Computed values

crystal, symmetry, case, lab value, functional, remark, result
α-hafnium, -, +1.5% (101̄0) biaxial strain, -, DFT-PBEsol, without LO-TO splitting, highest-frequency Γ mode without LO–TO splitting 90 cm-1
rhombohedral Ca₃CrInO₆, "R3̄c, No. 167", -, -, PBE+U, -, lattice parameter along the a axis 9.341 angstrom; c-axis length 11.08 angstrom
rhombohedral CdMg₄Se₅, "R3m, No. 160", -, -, DFT-PBE, -, lattice parameter along the a axis 4.269 angstrom; c-axis length 52.22 angstrom; crystal density 3.654 g cm⁻³; average nearest-neighbor distance 2.602 angstrom
LiCuO2, C2/m, at 10 GPa, -, optB88-vdW, -, average volume per atom 8.6 A^3/atom
monoclinic C₂N₂Nb₃Ta, "Cm, No. 8", -, -, DFT (LDA), -, formation enthalpy -0.91 eV atom⁻¹
rhombohedral lithium metaarsenite (LiAsO₂), "R3̄m, No. 166", -, -, DFT-PBE, without LO-TO splitting, highest-frequency Γ mode without LO–TO splitting 457 cm-1
hexagonal PbSe₂Ta, "P6̄m2, No. 187", "ε_[112̄0] = -3%, uniaxial", "unstrained PbSe2Ta (P-6m2): band gap 0 eV (a metal, no gap)", DFT-PBE, -, computed band gap 0.00 eV
monoclinic AgW₃, "P2/m, No. 10", +3% (010) biaxial strain, -, DFT-PBE, -, electronic density of states near the Fermi level (within about 0.2 eV) 0.704 states/eV per atom; ΔE vs. the undeformed cell 32.26 meV per atom; mean in-plane normal stress in the tension-positive convention 9.985 GPa
trigonal Cd₂Mg₆S₅Se₃, "P3m1, No. 156", +1.5% (0001) biaxial strain, -, DFT-PBEsol, -, lattice parameter along the a axis 4.170 angstrom; c-axis length 26.30 angstrom; crystal density 3.220 g cm⁻³; average nearest-neighbor distance 2.490 angstrom; shortest S–neighbor distance in the first coordination shell 2.440 angstrom; longest S–X distance (X = first-shell neighbor) 2.536 angstrom
NiCuAl2, Imm2, -, -, MS2, -, electronic density of states near the Fermi level (within about 0.2 eV) 0.381 states/eV per atom; mean Fermi velocity ⟨vF⟩ 6.640 10⁵ m/s
tetragonal La₂Na₂O₁₀Ti₃, "I4/mmm, No. 139", under 8 GPa, -, DFT-PBEsol, -, CBM effective mass 0.56 m0
tetragonal AgAlHf₂O₆, "P4/mmm, No. 123", -, -, PBE+U, -, computed band gap 0.00 eV
rhombohedral Al₇N₄P₃, "R3m, No. 160", -, -, PET-MAD-S 1.6 (machine-learned potential), -, GH 67.34 GPa; Young's modulus (Voigt–Reuss–Hill average) 172.6 GPa; second-order elastic constant C11 212.6 GPa; second-order elastic constant C12 65.56 GPa; second-order elastic constant C13 85.31 GPa; second-order elastic constant C33 309.6 GPa
tetragonal CdN₂Ti₂, "P4mm, No. 99", under 10 GPa, -, DFT-PBE, -, average volume per atom 15.1 A^3/atom
trigonal AlGa₂N₃, "P3m1, No. 156", +3% biaxial (0001) strain at constant perpendicular cell length, -, DFT-PBEsol, -, CBM effective mass 0.17 m0
Si3C2Ge, Imm2, -1.5% biaxial strain in the (001) plane, -, PET-OMat-S (machine-learned potential), -, ΔE vs. the undeformed cell 5.022 meV per atom; mean in-plane normal stress in the tension-positive convention -4.003 GPa
orthorhombic HfO₄Zr, "Cmmm, No. 65", -, -, DFT-PBE, -, formation enthalpy -3.48 eV atom⁻¹
monoclinic AuCl₄Sc, "C2/m, No. 12", -, -, PBE+D3(BJ), -, average volume per atom 25.8 A^3/atom
hexagonal Mn₂Nb, "P6₃/mmc, No. 194", -, -, PET-OMat-S (machine-learned potential), -, average volume per atom 13.2 A^3/atom
GaCdInO4, R3m, at 7.5 GPa, -, DFT-PBEsol, -, CBM effective mass 0.17 m0
trigonal HfSe₁₀Ti₄, "P3̄m1, No. 164", +1.6% (0001) biaxial strain, -, DFT (LDA), "doubtful: the average over energy may be far from the value at the Fermi level itself, and can even change the other way", electronic density of states near the Fermi level (within about 0.4 eV) 0.321 states/eV per atom
alpha-gallium oxide, -, "ε_[0001] = +2%, uniaxial", -, GFN1-xTB (tight binding), -, ΔE vs. the undeformed cell 2.309 meV per atom; longitudinal stress in uniaxial tension (+) or compression (−) 3.549 GPa
hexagonal tin nitride (Sn₃N₄), "P6₃/m, No. 176", under 20 GPa, -, PBEsol+D3(BJ), -, average volume per atom 14.7 A^3/atom
orthorhombic Br₂HfMnO₂, "Pmm2, No. 25", "ε_[010] = +1.2%, uniaxial", -, vdW-DF-C09, -, net magnetic moment μ 0.00 μB/atom
rhombohedral Bi₂SeTe₂, "R3̄m, No. 166", -3% (0001) biaxial strain, -, PBE+D3(BJ), -, perpendicular strain ε⊥ along the (0001) normal 3.355 %
Sb2Se3, -, sheet, -, DFT (LDA), -, computed minimum direct band gap 0.836 eV
Cd3S2Se, P3m1, -2% biaxial strain in the (0001) plane, -, Stillinger-Weber (force field), -, wavenumber of the lowest-lying optical phonon at the Brillouin zone centre (negative if imaginary) 70.55 cm-1
GaInSe₂, -, 2D slab, -, PET-OMat-S (machine-learned potential), -, average in-plane Young's modulus of the sheet 50.11 N/m
monoclinic Ni₂PdPt, "Cm, No. 8", NM calculation, -, DFT-PBEsol, -, computed band gap 0.00 eV
tetragonal AsCdPd₅, "P4/mmm, No. 123", "ε_[001] = -2.25%, uniaxial", -, MACE-MPA-0 (machine-learned potential), -, ΔE vs. the undeformed cell 3.044 meV per atom; longitudinal stress in uniaxial tension (+) or compression (−) -2.577 GPa
SrAl2NbO6, R32, -, -, TPSS, -, electronic density of states near the Fermi level (within about 0.2 eV) 0.470 states/eV per atom
tetragonal AsGa₃P₂, "I4̄m2, No. 119", -, -, MACE-MPA-0 (machine-learned potential), -, second-order elastic constant C44 52.07 GPa; ν_VRH 0.272; empirical Vickers hardness estimate 6.320 GPa; longitudinal sound speed in the polycrystalline material 5.511 km/s; vt (polycrystal) 3.084 km/s; ΘD (elastic) 366.1 K